Calculated properties

r²SCAN predicts that cubic In₃YN₄ (Pm3̄m, no. 221) has a density of states within about 0.4 eV of the Fermi level of 0.124 states/eV per atom.
HSE predicts that Pb substituting for Sc (site 1 of 2) in rhombohedral InSc₃O₆ (R3̄, no. 148) (site fraction 1/12) (remark: doubtful: it includes the strain energy of another functional's geometry) has a substitution energy of 8.54 eV.
r²SCAN gives neutral C in an interstitial position in tetragonal AlPd₆Mn (P4/mmm, no. 123) (periodic cell with 32 atoms) a largest shift of a host atom of 0.100 Å.
r²SCAN predicts that YScSi (I4/mmm) has a density of states within about 0.2 eV of the Fermi level of 1.103 states/eV per atom.
HSE gives the rhombohedral GaAg₂PdY₄ (101̄0) surface (R3̄m, no. 166) (t_film = 7.2 Å) a work function of 3.11 eV.
HSE predicts that the (101) surface of CuGa2Te4 (I-42m) (5.2 Å film) has a density of states within about 0.2 eV of the Fermi level of 0.916 states/eV per atom.
HSE gives the tetragonal WTa₈ (1 0 0) surface (I4/mmm, no. 139) (t_film = 14.7 Å) a density of states within about 0.2 eV of the Fermi level of 0.626 states/eV per atom.
r2SCAN+SOC predicts that the CaBe2Ge2-type Pd₂SrSb₂ (1 0 0) surface (t_film = 9.3 Å) has a work function of 3.99 eV.
r²SCAN predicts that Ge substituting for Si (site 2 of 3) in beta′-Mg₉Si₅ (site fraction 1/10) has a density of states within about 0.4 eV of the Fermi level of 0.066 states/eV per atom.
HSE predicts that the tetragonal Cs₂GeI₄ (1 0 0) surface (I4/mmm, no. 139) (t_film = 11.6 Å) has an ionization potential of 5.10 eV.
r²SCAN predicts that P substituting for As (4-fold site) in tetragonal Rh₄MgCa₂As₃ (P4̄m2, no. 115) (site fraction 1/12) has a substitution energy of -0.49 eV.
rVV10 gives a sheet of ZrTi2Sn2Se10 (C2/m) (2 layers) a cleavage energy of 0.41 J/m².
PET-OMat-S (machine-learned potential) predicts that monoclinic CuPt₃Ni₂Co₄ (Cm, no. 8) has a bulk modulus of 195 GPa.
HSE predicts that the hexagonal InPdPtLa (112̄0) surface (P6̄m2, no. 187) (t_film = 11.5 Å) has a work function of 3.48 eV.
GGA-PBEsol gives FeGa2Al6 (P-62m) a formation energy of -0.14 eV per atom.
GGA-PBEsol gives the monoclinic germanium oxide (0 0 1) surface (t_film = 9.6 Å) an electron affinity of 5.59 eV.